DFT results

We ran DFT-r2SCAN on SiC (P63mc) (4H polytype, in compression along [0001], other stresses relaxed) and found that its stored elastic energy at 0.8% strain in compression is 1.2 meV atom⁻¹, its stored elastic energy at 2% strain in compression is 7.6 meV atom⁻¹, its stored elastic energy at 4% strain in compression is 30.9 meV atom⁻¹, its stored elastic energy at 6% strain in compression is 70.9 meV atom⁻¹, its stored elastic energy at 8% strain in compression is 128.0 meV atom⁻¹ and its stored elastic energy at 10% strain in compression is 202.5 meV atom⁻¹.

When anatase TiO2:Ce (4 Ce_Ti per 8 f.u.) (single SQS, zero stress, space group P21, ideal anatase axes with a ≤ b) is calculated with PBEsol on r2SCAN+rVV10 geometries (remark: this method missed its lab check; the anatase cell is probably only metastable; the anatase cell is partly reconstructed), the a-axis high-frequency permittivity ε_∞ is 6.14, the b-axis optical permittivity is 6.14 and the ε_∞ along c is 6.30.

We ran transition-state theory on r2SCAN+rVV10 on the reaction Si-C + H2O → Si-OH + H-C of one molecule with one Si-C bond in hydrogenated amorphous silicon carbonitride (SiCN:H) with 21% H (modelled as Si46N32C26H28) (at one 1.91 Å bond picked for a low product, with the attacked Si bonded to 2 N and 2 C, and the leaving C to 1 H and 3 Si at angles of 84°, 114° and 122° to the bond) (remark: not checked against measurements; the glass is a bond-switching model; this glass's gap and easiest reactions may be those of defects; may be several orders of magnitude too high; no tunnelling or back reaction) and found that its common logarithm of the rate constant in s⁻¹ at T = 25 °C, given a molecule neighboring the bond is -13.8 and its log10(r/s⁻¹) for the per-bond rate r at 25 °C and an equilibrium gas pressure of 1 bar is -13.8.

We ran r2SCAN+rVV10 on TiBr4 adsorbed on Si(100)-(2×1), with one H on each dimer atom (1.18 nm² cell) and found that its shift in the slab cell's dipole moment caused by adsorption (positive end towards vacuum counted as positive) is -0.02 e Å, its zero-point energy correction to the adsorption energy is 0.01 eV and its ΔS_ads (harmonic, 250 °C, 1 bar) is -168 J/(mol K).

When the gas-phase ion-pair formation e⁻ + GeMe3(NC4H8) → GeMe3⁻ + NC4H8⁺ (rearranged) + e⁻ (ligand: pyrrolidino) is calculated with r2SCAN-D4//ωB97X-D3(BJ) (remark: not checked against measurements), the 0 K thermochemical limit for the reaction is 7.18 eV.

We ran ωB97M-V//ωB97X-D3(BJ) on the gas-phase dissociation Fe(CO)3(NH3)⁺ → Fe(CO)3 + NH3⁺ (remark: not checked against measurements; a ground state's spin is unsure) and found that its E_diss at 0 K is 5.25 eV.

We ran DFT-r2SCAN on Al on Ti's site in rutile TiO2 (P42/mnm) (charge -1) (remark: such values missed their lab check) and found that its average initial-state O 1s core-level shift (CLS, binding-energy scale) from pristine bulk for 4 atoms in the shell 1.9 Å from the defect center, lower in value of the shell's 2 environments is -0.24 eV, its mean O 1s BE shift vs. defect-free bulk in the initial-state approximation (2 atoms 1.9 Å from the defect centre, higher-valued of 2 groups at this distance) is -0.14 eV, its average change in oxygen 1s binding energy from its perfect-crystal value for 4 atoms 3.5 Å from the defect center (initial-state approximation) is -0.02 eV and its average change in oxygen 1s binding energy from its perfect-crystal value for 2 atoms 5.4 Å from the defect center (initial-state approximation) is -0.08 eV.

We ran DFT-r2SCAN on carbon in an interstitial position in RuSi (Pm-3m, No. 221) (C at its preferred site, with 2 Si and 4 Ru in its coordination shell) (remark: rough, from a coarse k-mesh) and found that its Ω_rel is 11.0 Å³.